DFT results

Nb7Co6 [R-3m], ε_[11-20] = +1.5%, uniaxial | GGA-PBEsol | DOS near EF (about ±0.4 eV) 1.074 states/eV per atom | total energy per atom referenced to zero strain 2.638 meV/atom | tension-positive uniaxial stress 4.523 GPa
Zr2TiV6Mn3 [Immm], -0.5% uniaxial strain along [001] | HSEsol | DOS near EF (about ±0.4 eV) 0.743 states/eV per atom
HfZrCo2B6 [C2/m] | r²SCAN | DOS near EF (about ±0.4 eV) 0.217 states/eV per atom
SrCr4Se8 [R-3m], spin-polarized, FM | GGA-PBEsol | DOS near EF (about ±0.4 eV) 0.527 states/eV per atom | spin polarization near the Fermi level 85.36 % | maximum local spin moment 2.723 Bohr magnetons
VMo2NbSe8 [P2/m] | LDA+U | DOS near EF (about ±0.4 eV) 0.735 states/eV per atom
Si2CGe [Cmm2], ε_[001] = +3%, uniaxial | GFN1-xTB (tight binding) | DOS near EF (about ±0.4 eV) 0.060 states/eV per atom
Ti2Co3NiAl10 [Amm2], +1.6% uniaxial strain along [010] | GGA-PBEsol | DOS near EF (about ±0.4 eV) 0.475 states/eV per atom | total energy per atom referenced to zero strain 2.544 meV/atom | tension-positive uniaxial stress 3.541 GPa
Sr3MnN3 [P63/m], (0001)-plane biaxial strain: +0.5% | GGA-PBEsol | DOS near EF (about ±0.4 eV) 0.464 states/eV per atom | maximum local spin moment 0.988 Bohr magnetons | total energy per atom referenced to zero strain 0.284 meV/atom | mean in-plane stress (negative in compression) 0.461 GPa
SrCaNi8Sn4 [I422], (110) in-plane biaxial strain of +2.4%, no out-of-plane cell relaxation | r²SCAN | DOS near EF (about ±0.4 eV) 0.754 states/eV per atom | total energy per atom referenced to zero strain 14.04 meV/atom | mean in-plane stress (negative in compression) 5.523 GPa
KRbLiHgF6 [P42/mmc] | r2SCAN-L | DOS near EF (about ±0.4 eV) 0.457 states/eV per atom
manganese germanium nitride (MnGeN2) [R-3m] | vdW-DF-C09 (remark: not the ground state) | DOS near EF (about ±0.4 eV) 0.462 states/eV per atom | maximum local spin moment 2.471 Bohr magnetons; vs lab value: MnGeN2 (phase not stated): ordered moment = 4.8 μB (for Mn, 4.2 K)
Li3MgRu4Zn4 [Cm] | r²SCAN | DOS near EF (about ±0.4 eV) 0.455 states/eV per atom
V2Sn3S3Se7 [P3m1] | v2-sregTM | DOS near EF (about ±0.4 eV) 0.460 states/eV per atom | spin polarization near the Fermi level 67.81 % | maximum local spin moment 1.423 Bohr magnetons
NbW3Ni4Ge4 [Pm] | GGA-PBEsol | DOS near EF (about ±0.4 eV) 0.481 states/eV per atom
Mo4SnSTe9 [Cm] | GAM | DOS near EF (about ±0.4 eV) 0.368 states/eV per atom
ZrMo3V2N6 [P3m1] | AM05 | DOS near EF (about ±0.4 eV) 0.445 states/eV per atom